We ran DFT (r2SCAN) on a Zn atom (bonded to 4 O; 3.47 Å from the defect) at an O vacancy (charge +2; the missing O was bonded to 4 In; nearest metals In at 1.7 Å, In at 2.5 Å, In at 2.7 Å, In at 2.7 Å and Zn at 3.5 Å) in amorphous indium zinc oxide with an atomic In:Zn ratio of 1:1 (remark: not checked against measurements; a learned potential made the glass; the structure isn't a minimum in HSE06; without the cell's charged background, about 0.2 eV higher per unit of positive charge; with the core hole its sign may differ) and found that its Zn 1s BE shift (initial state only) vs. mean Zn BE of the defect-free film is -0.12 eV and its Zn 1s BE shift (initial state only, same atom, defective minus pristine) is 0.22 eV.
We ran DFT (r2SCAN) on a Zn atom (bonded to 3 O; 3.98 Å from the defect) at an O vacancy holding two H (charge 0; as two H on metals; the missing O was bonded to 1 Ga and 3 Zn; nearest metals Ga at 1.6 Å, Zn at 2.1 Å, Zn at 2.2 Å, Zn at 2.7 Å and Zn at 3.4 Å) in amorphous In-Ga-Zn oxide (In:Ga:Zn = 1:3:6) (remark: not checked against measurements; a learned potential made the glass; with the core hole its sign may differ) and found that its Zn 1s BE shift (initial state only) vs. mean Zn BE of the defect-free film is 0.32 eV and its Zn 1s BE shift (initial state only, same atom, defective minus pristine) is 0.02 eV.
We ran DFT (r2SCAN) on a Zn atom (bonded to 3 O; to 4 O without the defect; 2.49 Å from the defect) at an O vacancy holding one H (charge +1; as H on metal; the missing O was bonded to 5 Zn; nearest metals Zn at 1.9 Å, Zn at 2.0 Å, Zn at 2.1 Å, Zn at 2.4 Å and Zn at 2.5 Å) in amorphous indium zinc oxide with an atomic In:Zn ratio of 1:2 (remark: not checked against measurements; a learned potential made the glass; without the cell's charged background, about 0.2 eV higher per unit of positive charge; with the core hole its sign may differ) and found that its Zn 1s BE shift (initial state only) vs. mean Zn BE of the defect-free film is 0.71 eV and its Zn 1s BE shift (initial state only, same atom, defective minus pristine) is 0.59 eV.
When a Zn atom (bonded to 5 O; to 4 O without the defect; 2.90 Å from the defect) at interstitial H (charge -1; as a hydroxyl; nearest metals In at 2.6 Å, Zn at 2.7 Å, In at 2.7 Å, Zn at 2.9 Å and Zn at 2.9 Å) in amorphous indium zinc oxide with an atomic In:Zn ratio of 1:3 is calculated with DFT (r2SCAN) (remark: not checked against measurements; a learned potential made the glass; it may ionize in a larger cell; metals trap two of the electrons, and in HSE06 such forms are almost never as stable as charge +1; includes a lasting rearrangement of the glass; without the cell's charged background, about 0.2 eV higher per unit of positive charge; with the core hole its sign may differ), the Zn 1s BE shift (initial state only) vs. mean Zn BE of the defect-free film is -0.41 eV and the Zn 1s BE shift (initial state only, same atom, defective minus pristine) is -0.28 eV.
When a Zn atom (neighbours O at 1.92, 2.05 and 2.12 Å; H at 1.63 Å; nearest metal Zn at 2.95 Å; 1.63 Å from the defect) at an O vacancy holding one H (charge +1; as H on metal; the missing O was bonded to 4 Zn; nearest metals Zn at 1.8 Å, Zn at 1.9 Å, Zn at 2.6 Å, Zn at 2.7 Å and Zn at 3.1 Å) in amorphous Ga-Zn oxide (Ga:Zn = 1:5) is calculated with DFT (r2SCAN) (remark: not checked against measurements; a learned potential made the glass; without the cell's charged background, about 0.2 eV higher per unit of positive charge; with the core hole its sign may differ), the Zn 1s BE shift (initial state only) vs. mean Zn BE of the defect-free film is 1.05 eV and the Zn 1s BE shift (initial state only, same atom, defective minus pristine) is 0.64 eV.
We ran DFT (r2SCAN) on a Zn atom (bonded to 4 O; 2.11 Å from the defect) at an O vacancy holding one H (charge +1; as H on metal; the missing O was bonded to 1 Ga and 3 Zn; nearest metals Zn at 2.0 Å, Zn at 2.0 Å, Ga at 2.1 Å, Zn at 2.1 Å and Ga at 3.2 Å) in amorphous gallium zinc oxide with an atomic Ga:Zn ratio of 1:1 (remark: not checked against measurements; a learned potential made the glass; without the cell's charged background, about 0.2 eV higher per unit of positive charge; with the core hole its sign may differ) and found that its Zn 1s BE shift (initial state only) vs. mean Zn BE of the defect-free film is 0.11 eV and its Zn 1s BE shift (initial state only, same atom, defective minus pristine) is 0.07 eV.
When a Zn atom (bonded to 4 O; 3.61 Å from the defect) at interstitial H (charge -1; as H on metal; nearest metals Ga at 1.6 Å, Zn at 1.9 Å, Zn at 3.1 Å, In at 3.2 Å and In at 3.3 Å) in amorphous oxide with a metal composition of In:Ga:Zn = 2:1:3 is calculated with DFT (r2SCAN) (remark: not checked against measurements; a learned potential made the glass; usually not the lowest form at this charge; includes a lasting rearrangement of the glass; without the cell's charged background, about 0.2 eV higher per unit of positive charge; with the core hole its sign may differ), the Zn 1s BE shift (initial state only) vs. mean Zn BE of the defect-free film is -0.15 eV and the Zn 1s BE shift (initial state only, same atom, defective minus pristine) is 0.02 eV.
When a Zn atom (bonded to 5 O; 3.90 Å from the defect) at an O vacancy with one H 3.6 Å away (charge -1; as H on metal; the missing O was bonded to 2 In and 1 Zn; the metals nearest to the vacant site are In at 1.6 Å, In at 2.1 Å, In at 2.2 Å, Zn at 2.6 Å and Zn at 3.1 Å) in amorphous oxide with a metal composition of In:Ga:Zn = 3:1:1 is calculated with DFT (r2SCAN) (remark: not checked against measurements; a learned potential made the glass; it may ionize in a larger cell; metals trap two of the electrons, and in HSE06 such forms are almost never as stable as charge +1; without the cell's charged background, about 0.2 eV higher per unit of positive charge; with the core hole its sign may differ), the Zn 1s BE shift (initial state only) vs. mean Zn BE of the defect-free film is -0.12 eV and the Zn 1s BE shift (initial state only, same atom, defective minus pristine) is 0.02 eV.
We ran DFT (r2SCAN) on a Zn atom (bonded to 4 O; to 5 O without the defect; 3.85 Å from the defect) at an O vacancy (charge +2; the missing O was bonded to 1 In and 2 Ga; nearest metals Ga at 2.2 Å, In at 2.2 Å, Ga at 2.8 Å, Zn at 3.0 Å and In at 3.1 Å) in amorphous oxide with a metal composition of In:Ga:Zn = 2:3:1 (remark: not checked against measurements; a learned potential made the glass; without the cell's charged background, about 0.2 eV higher per unit of positive charge; with the core hole its sign may differ) and found that its Zn 1s BE shift (initial state only) vs. mean Zn BE of the defect-free film is 0.07 eV and its Zn 1s BE shift (initial state only, same atom, defective minus pristine) is 0.32 eV.
We ran DFT (r2SCAN) on a Zn atom (bonded to 3 O and 1 H; to 4 O without the defect; 1.81 Å from the defect) at an O vacancy holding one H (charge -1; as H on metal; the missing O was bonded to 2 In and 2 Zn; nearest metals Zn at 1.8 Å, Zn at 2.0 Å, In at 2.3 Å, In at 2.7 Å and Zn at 3.4 Å) in amorphous indium zinc oxide with an atomic In:Zn ratio of 1:5 (remark: not checked against measurements; a learned potential made the glass; it may ionize in a larger cell; metals trap two of the electrons, and in HSE06 such forms are almost never as stable as charge +1; without the cell's charged background, about 0.2 eV higher per unit of positive charge; with the core hole its sign may differ) and found that its Zn 1s BE shift (initial state only) vs. mean Zn BE of the defect-free film is 0.43 eV and its Zn 1s BE shift (initial state only, same atom, defective minus pristine) is 0.59 eV.
When a Zn atom (bonded to 5 O; 3.93 Å from the defect) at interstitial H (charge -1; as H on metal; nearest metals Zn at 1.6 Å, In at 2.1 Å, In at 2.6 Å, In at 3.0 Å and In at 3.4 Å) in amorphous oxide with a metal composition of In:Ga:Zn = 2:1:2 is calculated with DFT (r2SCAN) (remark: not checked against measurements; a learned potential made the glass; usually not the lowest form at this charge; without the cell's charged background, about 0.2 eV higher per unit of positive charge; with the core hole its sign may differ), the Zn 1s BE shift (initial state only) vs. mean Zn BE of the defect-free film is -0.11 eV and the Zn 1s BE shift (initial state only, same atom, defective minus pristine) is -0.02 eV.
We ran DFT (r2SCAN) on a Zn atom (bonded to 4 O; 3.75 Å from the defect) at an O vacancy (charge 0; the missing O was bonded to 1 Ga and 3 Zn; nearest metals Zn at 1.4 Å, Zn at 1.8 Å, Zn at 1.8 Å, Ga at 3.2 Å and Zn at 3.2 Å) in amorphous gallium zinc oxide with an atomic Ga:Zn ratio of 1:2 (remark: not checked against measurements; a learned potential made the glass; includes a lasting rearrangement of the glass; with the core hole its sign may differ) and found that its Zn 1s BE shift (initial state only) vs. mean Zn BE of the defect-free film is -0.28 eV and its Zn 1s BE shift (initial state only, same atom, defective minus pristine) is 0.26 eV.
We ran DFT (r2SCAN) on a Zn atom (bonded to 5 O; to 4 O without the defect; 3.60 Å from the defect) at interstitial H (charge -1; as a hydroxyl; nearest metals Ga at 2.5 Å, Ga at 2.5 Å, Ga at 2.8 Å, In at 2.8 Å and In at 3.0 Å) in amorphous oxide with a metal composition of In:Ga:Zn = 1:2:1 (remark: not checked against measurements; a learned potential made the glass; it may ionize in a larger cell; metals trap two of the electrons, and in HSE06 such forms are almost never as stable as charge +1; includes a lasting rearrangement of the glass; without the cell's charged background, about 0.2 eV higher per unit of positive charge; with the core hole its sign may differ) and found that its Zn 1s BE shift (initial state only) vs. mean Zn BE of the defect-free film is 0.00 eV and its Zn 1s BE shift (initial state only, same atom, defective minus pristine) is -0.21 eV.
We ran DFT (r2SCAN) on a Zn atom (bonded to 4 O; 3.34 Å from the defect) at an O vacancy (charge +2; the missing O was bonded to 1 In, 1 Ga and 1 Zn; nearest metals Ga at 2.4 Å, In at 2.5 Å, Zn at 2.6 Å, Ga at 2.8 Å and Zn at 3.3 Å) in a-InGaZnO4 at a low density of 5.24 g/cm³ (remark: not checked against measurements; a learned potential made the glass; without the cell's charged background, about 0.2 eV higher per unit of positive charge; with the core hole its sign may differ) and found that its Zn 1s BE shift (initial state only) vs. mean Zn BE of the defect-free film is -0.12 eV and its Zn 1s BE shift (initial state only, same atom, defective minus pristine) is 0.01 eV.